Simulation summary

wurtzite ZnO, H_i–V_Zn center, total magnetic moment 1 μB for q = 0 and 0 μB for q = -1 | r2SCAN + one-dimensional multiphonon theory with HSE06 coupling (remark: depends on the cell's size; near or past the s-wave limit, so it only shows fast capture; such values missed their lab check badly, and real capture can be far faster) | hole capture cross section by direct multiphonon emission at 300 K for the defect in charge state -1 1.2e-13 cm²
free-standing 2H-WSe2 monolayer with Ca at the W site | HSE06 (remark: such sites, shapes and spins missed their lab check) | Bader partial charge on the Ca atom, cell charge -1 1.33 e | separation between the Ca atom and its closest neighbour, Se, for q = -2 2.72 Å | Bader partial charge on the Ca atom, cell charge -2 1.32 e
non-crystalline In–Ga–Zn oxide with [In]:[Ga]:[Zn] = 4:1:1, O atom (bonded to 2 In, 1 Ga and 1 Zn; 2.45 Å from the defect) at an O vacancy (charge +2; the missing O was bonded to 4 In; nearest metals In at 2.0 Å, In at 2.6 Å, In at 2.6 Å, In at 2.7 Å and In at 3.6 Å) | HSE06 on r2SCAN geometries (remark: such values missed their lab check; a learned potential made the glass; includes a lasting rearrangement of the glass) | ¹⁷O quadrupolar coupling constant C_Q 4.70 MHz
gas-phase dissociative ionization e⁻ + Ru(vtms)(CO)4 → Ru(vtms)(CO)3 + CO⁺ + 2 e⁻, vtms: vinyltrimethylsilane | ωB97M-V//ωB97X-D3(BJ) (remark: not checked against measurements) | thermodynamic threshold energy at 0 K 15.40 eV